Simulation summary

[DFT-r2SCAN] Y2ScGa9 in P4/mmm, neutral vacancy on the Ga sublattice (site 1 of 4), 24-atom cell: mean outward shift of the defect site's first shell of neighbours = -0.054 Å, largest shift of a host atom = 0.259 Å
[DFT-r2SCAN] Mg2Cd3Se2Te3 in Cm, neutral Mg vacancy (next to 3 Se and 1 Te), 30-atom cell, from the pure elements: formation energy = 4.7 eV